Computed values

Q: What does r2SCAN+rVV10 give for a substrate-free HfO<sub>2</sub> film with a thickness of 5 cation layers, cut parallel to the (111) plane of the polar Pca21 crystal (polar axis along c, 1 H<sub>2</sub>O adsorbed on each surface per 45 Å² cell) (remark: not checked against measurements; sensitive to the arrangement of H)?
A: The vacuum level at the polarization's positive face minus that at its negative face is -2.06 eV and the change in ionisation energy from the bare film (from the bulk band edge, mean of both faces) is -0.08 eV.

Task: estimate the r2SCAN+rVV10 result for a substrate-free Hf<sub>0.5</sub>Zr<sub>0.5</sub>O<sub>2</sub> film with a thickness of 8 cation layers, cut parallel to the (101) plane of the polar Pca21 crystal (spontaneous polarization along c, Hf/Zr/Hf/Zr plane sequence, 2 H<sub>2</sub>O/37 Å² adsorbed on each face, 1 H⁺/37 Å² shifted from the + face to the − face) (remark: not checked against measurements; sensitive to the arrangement of H).
Answer: vacuum level at the polarization's positive face minus that at its negative face 1.26 eV and change in ionisation energy from the bare film (from the bulk band edge, mean of both faces) -0.51 eV

Q: What does PBEsol on r2SCAN+rVV10 geometries give for a substrate-free ZrO<sub>2</sub> film with a thickness of 3 cation layers, cut parallel to the (111) plane of the polar Pca21 crystal (polar axis along c, 4 H<sub>2</sub>O adsorbed on each surface per 46 Å² cell) (remark: not checked against measurements; some molecules are loosely bound and turn easily; sensitive to the arrangement of H)?
A: The vacuum level at the polarization's positive face minus that at its negative face is -0.41 eV.